Calculated properties

Li2MgHfS4 (space group No. 119) by r2SCAN meta-GGA => ab-plane hole mass 0.64 m₀, c-axis hole effective mass 4.1 m₀
aluminum monoselenide (AlSe) (space group No. 12) by r2SCAN+rVV10 => hole effective mass along the a axis 0.55 m₀, hole effective mass along b 1.5 m₀, mh* (⊥ ab plane) 30 m₀
LiAg3Pt2O6 (space group No. 12) by r2SCAN meta-GGA => c-axis hole effective mass 1.9 m₀, hole effective mass perpendicular to the bc plane 2.9 m₀, hole effective mass along b 3.4 m₀
RbFeTiS3 (space group No. 63) by r2SCAN meta-GGA => c-axis hole effective mass 0.45 m₀, hole effective mass along the a axis 9.5 m₀, hole effective mass along b 45 m₀